Calculated properties

When the first intermediate in the aqueous cleavage of the Si-O bond of SiF2-O in the ring SiF2O(SiH2O)4 (a cluster model of SiO2) by water (helped by H3PO4) (3 further explicit waters, etchant at 1 mol/L, associative path; at this point: adduct) is calculated with ωB97M-V/SMD//B3LYP-D4, the Si-O Wiberg bond order (bond to the leaving group) is 0.62, the intrinsic atomic orbital charge on the central Si is 1.94 e and the intrinsic atomic orbital charge on the leaving O is -0.99 e.
We ran ωB97M-V/SMD//B3LYP-D4 on the third intermediate in the aqueous cleavage of the Si-O bond of SiF3-OSiH3 (a cluster model of SiO2) by water (helped by H3PO4) (3 further explicit waters, etchant at 1 mol/L, associative path; at this point: adduct) and found that its Si-O Wiberg bond order (bond to the leaving group) is 0.40, its intrinsic atomic orbital charge on the central Si is 2.03 e and its intrinsic atomic orbital charge on the leaving O is -0.86 e.